Calculated properties

[DFT-r2SCAN] Y7Ge3N2 (space group Cmmm): ε″ (interband, 0.5 eV) = 37, ε″ (interband, 0.75 eV) = 26, ε″ (interband, 1 eV) = 23, ε″ (interband, 1.25 eV) = 17, ε″ (interband, 1.5 eV) = 13, ε″ (interband, 2 eV) = 11
[r²SCAN+rVV10] BaAgN (space group C2/m, no. 12): ε″ (interband, 0.5 eV) = 35, ε″ (interband, 0.75 eV) = 21, ε″ (interband, 1 eV) = 17, ε″ (interband, 1.25 eV) = 11, ε″ (interband, 1.5 eV) = 8.8, ε″ (interband, 2 eV) = 10